First-principles data

We ran a mean-field microkinetic model on optB88-vdW//rev-vdW-DF2 (worse than guessing on published processes) on rhodium thermal ALD on the Rh(111) surface by alternating RhF6 and CH3OH pulses (doses: 10 Pa for 2 s then 100 Pa for 10 s, with 5 s purges) (remark: this model missed its lab check; saturation is unsure, as dense layers rebuild the surface; the window has gaps; near this end, the outcome rests on a by-product's vapour pressure, which is very unsure; near this end, the cycles swing, perhaps falsely, and their mean is taken) and found that its low-temperature edge of the ALD window for temperatures scanned from 50 to 400 °C is 150 °C.
We ran a mean-field microkinetic model on optB88-vdW//rev-vdW-DF2 (worse than guessing on published processes) on three-step thermal Ir ALD (Ir(C2H4)2(acac) → O2 → H2) on Ir(111) (doses: 10 Pa for 2 s then 100 Pa for 10 s then 100 Pa for 10 s, with 5 s purges, acac: acetylacetonate) (remark: this model missed its lab check; the model has no sink for the precursor's carbon, so any that stays limits growth) and found that its low-temperature edge of the ALD window for temperatures scanned from 50 to 400 °C is 175 °C.
When thermal-mode ALD Ru on Ru(10-15) (precursor: Ru(Me-amd)2(CO)2, co-reactant: H2O) (doses: 10 Pa for 2 s then 100 Pa for 10 s, with 5 s purges, Me-amd: N,N'-dimethylacetamidinate) is calculated with a mean-field microkinetic model on r2SCAN+rVV10//rev-vdW-DF2 (worse than guessing on published processes) (remark: this model missed its lab check; every site acts as a step edge in the model; the precursor already loosens a ligand as it lands; the model has no sink for the precursor's carbon, so any that stays limits growth), the low-temperature edge of the ALD window for temperatures scanned from 50 to 400 °C is 200 °C.